{"compound": "amorphous InGaZnO4 (cooled at 3 K/ps)", "system": "Zn atom (bonded to 4 O; 3.71 Å from the defect) at an O vacancy (charge 0; the missing O was bonded to 3 In and 1 Zn; nearest metals In at 1.4 Å, In at 2.0 Å, In at 2.7 Å, Zn at 2.7 Å and Ga at 3.1 Å)", "method": "HSE06 on r2SCAN geometries", "remark": "such values missed their lab check; a learned potential made the glass; it may ionize in a larger cell", "C_Q(⁶⁷Zn) [MHz]": 17.5}
{"compound": "amorphous In-Ga-Zn-O (In:Ga:Zn = 1:2:1)", "system": "In atom (bonded to 5 O at 2.09 to 2.30 Å), defect-free, quenched sample 1", "method": "r2SCAN with semicore states", "remark": "such values missed their lab check, which had only other elements; a learned potential made the glass", "nuclear quadrupole interaction constant C_Q(¹¹⁵In) [MHz]": -234}
{"compound": "Al (aluminum)", "space_group": "Fm-3m, no. 225", "system": "Co replacing Al at the peak of the γ-surface path for a 1/6[11-2] displacement on (111)", "method": "DFT (r2SCAN)", "d_min(Co–X) at the site nearest the fault plane, X = any neighboring atom [Å]": 2.569, "nearest-neighbor distance of Co far from the fault [Å]": 2.716, "relaxation volume at a bulk-like site far from the fault plane [Å3]": -10.6}
{"compound": "an isolated pair of neutral He and Mg atoms", "system": "lowest electronic state found, relative to the separate atoms", "method": "scalar-relativistic CCSD(T)", "remark": "not checked against measurements", "energy relative to the separated atoms at R = 1.2 Å [eV]": 4.990, "energy relative to the separated atoms at R = 1.3 Å [eV]": 3.557, "energy relative to the separated atoms at R = 1.4 Å [eV]": 2.632, "energy relative to the separated atoms at R = 1.5 Å [eV]": 2.018, "energy relative to the separated atoms at R = 1.6 Å [eV]": 1.594, "energy relative to the separated atoms at R = 1.8 Å [eV]": 1.054}
{"compound": "*CH3CH2CH2 → *CH3CH2CH + *H on Al3Ta(110) (Al-terminated)", "method": "harmonic transition-state theory on rev-vdW-DF2", "remark": "this method missed its lab check on barriers", "log10(kf/s⁻¹) at 200 °C": -2.3, "log10(kf/s⁻¹) at 300 °C": 0.3, "log10(kf/s⁻¹) at 400 °C": 2.2, "log10(k_rev/s⁻¹) at 300 °C, per site at unit coverages": 4.7}
{"compound": "amorphous In-Ga-Zn oxide (In:Ga:Zn = 4:2:3)", "system": "O atom (bonded to 2 In and 2 Ga; 2.82 Å from the defect) at an O vacancy holding one H (charge -1; as H on metal; the missing O was bonded to 3 In and 1 Zn; nearest metals In at 2.2 Å, In at 2.2 Å, Zn at 2.3 Å, In at 2.3 Å and Ga at 3.2 Å)", "method": "HSE06 on r2SCAN geometries", "remark": "such values missed their lab check; a learned potential made the glass; it may ionize in a larger cell; metals trap two of the electrons, and in HSE06 such forms are almost never as stable as charge +1", "¹⁷O quadrupole coupling constant (C_Q) [MHz]": 1.63}
{"compound": "an isolated pair of neutral Cd and Ir atoms", "system": "lowest electronic state found, classical scattering by the repulsive part of the potential, by centre-of-mass energy", "method": "scalar-relativistic r2SCAN", "remark": "not checked against measurements", "momentum-transfer cross section at 100 eV [Å²]": 5.47, "momentum-transfer cross section at 300 eV [Å²]": 3.58, "momentum-transfer cross section at 1000 eV [Å²]": 2.08, "momentum-transfer cross section at 3000 eV [Å²]": 1.18}
{"compound": "removal of CO from gaseous Cu(CO)3 to leave Cu(CO)2", "method": "r2SCAN-D4//ωB97X-D3(BJ)", "remark": "not checked against measurements", "dissociation energy at 0 K [eV]": 1.24}
{"compound": "4H-SiC", "space_group": "P63mc", "system": "Cu on Si's site, 4H polytype, charge 0, spin 3/2, on the hexagonal site of Si, about C3v symmetry, nucleus: C with 3 Si at 1.86 to 1.87 Å and 1 Cu at 2.01 Å, 2.01 Å from the atom with the most spin, mean of 3 alike", "method": "DD-PBE0 on HSE06 geometries", "carbon-13 contact hyperfine coupling [MHz]": 17.1, "axial component b of the carbon-13 hyperfine tensor (A∥ = a + 2b) [MHz]": 11.2, "Voronoi spin population of the atom [electrons]": 0.393}
{"compound": "a-InGaO (In:Ga = 3:1)", "system": "In atom (bonded to 6 O at 2.03 to 2.59 Å), defect-free, quenched sample 3", "method": "r2SCAN with semicore states", "remark": "such values missed their lab check, which had only other elements; a learned potential made the glass", "nuclear quadrupole interaction constant C_Q(¹¹⁵In) [MHz]": -363}
{"compound": "two-atom system of uncharged Ar and Mn in free space", "system": "lowest electronic state found, spin-unrestricted", "method": "scalar-relativistic MP2", "remark": "unlike r2SCAN's", "number of unpaired electrons (nα − nβ) at r = 1.5 Å": 5}
{"compound": "a-Si3N4 slab terminated by NH2 (4.3 nm⁻²) and NH (4.3 nm⁻²)", "system": "reaction N-H* + Ru(cymene)(chd) → N-Ru(cymene)(chd·H)* (Ru(cymene)(chd) = (1,3-cyclohexadiene)(p-cymene)ruthenium) at a full inhibitor layer of acetic acid (bound by AcOH + NH2* → C2H3O2* + NH3; 4.3 per nm²), 1.16 nm² cell, gas at 10 Pa", "method": "transition-state theory on rev-vdW-DF2//r2SCAN+rVV10", "remark": "not checked against measurements; a spectator ligand has slipped on or left its metal; its edge-sharing tetrahedra may be unusually reactive; one patch of a glass that a learned potential made; the slab has a lower form; with estimated vibrations", "activation energy for reaction out of the adsorbed state from the Arrhenius equation at 250 °C [eV]": 2.94, "lg(k/s⁻¹) for the reaction starting from the adsorbed state, 250 °C": -14.1, "log10 of the reverse rate constant in s⁻¹ at 250 °C": 6.1, "log10 of the forward turnover frequency in s⁻¹ at 250 °C, neglecting the reverse reaction": -21.8}
{"compound": "gaseous InCl(PH3)", "system": "name: chloro(phosphine)indium", "method": "ωB97M-V//ωB97X-D3(BJ)", "In 5p character of the added electron's orbital in the geometry-optimised anion [%]": 91, "RMS radius of the excess-electron orbital in the relaxed anion [Å]": 2.7}
{"compound": "amorphous Ga2O3", "system": "O atom (bonded to 4 Ga; 3.04 Å from the defect) at interstitial H (charge -1; as H on metal; nearest metals Ga at 1.5 Å, Ga at 3.0 Å, Ga at 3.1 Å, Ga at 3.1 Å and Ga at 3.2 Å)", "method": "LAK on r2SCAN geometries", "remark": "such values missed their lab check; a learned potential made the glass; usually not the lowest form at this charge", "¹⁷O quadrupole coupling constant (C_Q) [MHz]": 4.15}
{"compound": "HBr adsorbed on fluorinated bixbyite In2O3(111), with 3.4 bridging F per nm²", "system": "coverage 0.56 per nm², reacted: split into Br (on In) and H (on O), 1 Br-H bond opened", "method": "ωB97M-V//r2SCAN+rVV10", "remark": "not checked against measurements; other products may be lower", "energy change on reactive adsorption of the gas-phase molecule (negative if exothermic) [eV]": -2.01}
{"compound": "model SiOCH: methylated a-SiO2, 2.8 Si-CH3 nm⁻², 1.4 OH nm⁻²", "system": "reaction O-H* + Ru(dmpd)2 → O-Ru(dmpd)* + Hdmpd (Ru(dmpd)2 = bis(2,4-dimethylpentadienyl)ruthenium) at a full inhibitor layer of bis(dimethylamino)dimethylsilane (bound by SiMe2(NMe2)2 + H* → SiC4H12N* + C2H7N; 0.7 per nm²), 1.45 nm² cell", "method": "rev-vdW-DF2//r2SCAN+rVV10", "remark": "not checked against measurements; a higher saddle may lie on the way; from a constrained structure, not a true saddle; one patch of a glass that a learned potential made; the slab may have a lower form; the true top may be higher", "saddle-point energy relative to the isolated reactants [eV]": 2.25, "activation barrier from the adsorbed state [eV]": 2.91, "ΔETS, inhibited minus uninhibited surface, each at its best site [eV]": 1.75}